Calculated properties

formula, space group, system, method, result
KAgZrF6, P312, "Br substituting for F, 2.78% Br", DFT (PBEsol), cell length a 5.998 angstrom; lattice parameter c 5.458 angstrom; d_avg (doped site to nearest atom) 2.499 angstrom; relative change in volume per atom 2.029 %
Ti₃VN₄, No. 65, "substitutional Mo impurity at the vanadium site, substitution level 1/4", DFT (r2SCAN), cell length a 5.946 angstrom; b-axis lattice constant 8.435 angstrom; lattice parameter c 2.981 angstrom; average distance from the dopant site to its 6 nearest neighbors 2.161 angstrom; relative change in volume per atom 0.953 %
layered lithium niobite, -, "substitutional Au impurity at the Li site, substitution level 1/8", hybrid DFT (HSE06), cell length a 2.910 angstrom; lattice parameter c 10.89 angstrom; average distance from the dopant site to its 6 nearest neighbors 2.359 angstrom; relative change in volume per atom 5.984 %
Ga2TeSe, P63mc, under +0.8% of biaxial strain in the (0001) plane, rev-vdW-DF2, cell length a 3.987 angstrom; lattice parameter c 16.37 angstrom
NbFe₂, No. 227, -, DFT (r2SCAN), cell length a 6.896 angstrom
Heusler FeCo2Ge, Fm-3m, "Cu substituting for Fe, 1 in 8", DFT (r2SCAN), cell length a 5.683 angstrom; average distance from the dopant site to its 8 nearest neighbors 2.518 angstrom; relative change in volume per atom -1.076 %
PbSnS₂, No. 1, "substitutional Bi impurity at the Sn site (site 3 of 3), substitution level 1/6", DFT (PBEsol), cell length a 4.100 angstrom; b-axis lattice constant 7.206 angstrom; lattice parameter c 10.91 angstrom; average distance from the dopant site to its 6 nearest neighbors 2.851 angstrom; relative change in volume per atom 1.424 %
L10 VIr, -, "substitutional Ru impurity at the vanadium site, substitution level 1/16", DFT (r2SCAN), cell length a 2.734 angstrom; lattice parameter c 3.658 angstrom; average distance from the dopant site to its 12 nearest neighbors 2.657 angstrom; relative change in volume per atom 0.212 %